single Hf atom on freestanding monolayer h-BN with one B vacancy, where it lands, in a periodic sheet of 71 atoms; r2SCAN+rVV10; highest filled level relative to the vacuum (on the atom's side) -3.48 eV; lowest empty level relative to the vacuum (on the atom's side) -1.85 eV
one Zr atom on a substrate-free 1H-WS2 single layer with an isolated S vacancy in the upper atomic plane of S, where it lands from above, in a periodic sheet of 80 atoms; r2SCAN+rVV10; highest filled level relative to the vacuum (on the atom's side) -5.29 eV; lowest empty level relative to the vacuum (on the atom's side) -3.63 eV
Bi single atom on pristine 1T-phase ZrS2 monolayer, free-standing, where it lands, in a periodic sheet of 48 atoms; r2SCAN+rVV10 (remark: the spin state depends on the k-mesh); highest filled level relative to the vacuum (on the atom's side) -4.77 eV; lowest empty level relative to the vacuum (on the atom's side) -4.68 eV
one Sn atom on free-standing monolayer 1H-MoS2 with two neighbouring S vacancies in the upper face, where it lands from above, in a periodic sheet of 79 atoms; r2SCAN+rVV10; highest filled level relative to the vacuum (on the atom's side) -5.62 eV; lowest empty level relative to the vacuum (on the atom's side) -5.08 eV